HSE06 + spin-orbit coupling gives electrons in BaCaCr2O8 (space group P-3m1) a Seebeck coefficient at 300 K (doping 1e+18 per cm³) of -763 μV/K, a Seebeck coefficient at 300 K (doping 1e+19 per cm³) of -564 μV/K, a Seebeck coefficient at 300 K (doping 1e+20 per cm³) of -367 μV/K and a Seebeck coefficient at 300 K (doping 1e+21 per cm³) of -174 μV/K.
DFT-HSE06 gives triclinic UCa<sub>4</sub>K<sub>2</sub>Si<sub>4</sub>O<sub>16</sub> (space group P-1) an electronic permittivity of 2.73, a refractive index of 1.65, a birefringence of 0.042, a reflectance below the gap of 0.060 and an electronic polarisability of 34.1 Å³ per formula unit.
r2SCAN+rVV10 gives orthorhombic potassium thioantimonate (300 K) a frequency below which heat is carried (50%) of 47 cm-1 and a frequency below which heat is carried (90%) of 141 cm-1.
r2SCAN+rVV10 and r2SCAN predicts that cubic AlGa<sub>7</sub>Sb<sub>8</sub> (space group F-43m) has a strongest infrared line of 224 cm-1, a strongest infrared line's intensity of 1301 km/mol, a total infrared intensity of 1729 km/mol and a highest polar longitudinal frequency of 324 cm-1.